Computed values

Formula, Symmetry, Method, Remark, Formation energy [eV atom⁻¹]
NaAgBrI, "R3m, No. 160", PBE+D3, doubtful: it includes the strain energy of another functional's geometry, -1.02